DFT results

formula; system; theory; remark; result
gaseous Mn(OH); name: hydroxomanganese; ωB97X-D3(BJ); -; Mn–O distance 1.841 Å
gaseous Mn(OAc)2; name: bis(acetato)manganese; ωB97X-D3(BJ); -; "Mn–O distance (center to ligand) 2.104 Å; θ_min(O–Mn–O) 63 deg; maximum bond angle θ(O-Mn-O) 137 deg"
gaseous MnO⁺; quintet, cation of: manganese monoxide; ωB97X-D3(BJ); -; Mn–O distance 1.736 Å
gaseous MnO2Cl; name: chlorodioxomanganese; ωB97X-D3(BJ); a ground state's spin is unsure; "Mn–O distance (center to ligand) 1.540 Å; Mn–Cl distance 2.114 Å; θ(Cl–Mn–O) 118 deg; ∠O–Mn–O 124 deg"
gaseous MnOF⁻; sextet, anion of: fluorooxomanganese; ωB97X-D3(BJ); -; "Mn–O distance 1.706 Å; Mn–F distance 1.916 Å; θ(F–Mn–O) 180 deg"
gaseous Mn(OAc)⁺; sextet, cation of: (acetato)manganese; ωB97X-D3(BJ); -; "Mn–O distance (center to ligand) 1.984 Å; ∠O–Mn–O 67 deg"